{"formula": "oxygen vacancy near the Si4O5N2/Si(001) interface", "case": "0.3 Å into the amorphous Si4O5N2 from interface 1, total charge 0, reaction: Si-Si + H2S → Si-SH + H-Si", "xc": "r²SCAN+rVV10", "remark": "one path at one site in one model; not checked against measurements", "relative energy of the initial state (zero: separated neutral site and H2S gas molecule) [eV]": -0.40, "transition-state energy relative to the isolated neutral site and gas-phase H2S [eV]": 1.77, "final-state energy, EFS, with the bare neutral site and H2S in the gas phase as the energy zero [eV]": -0.42}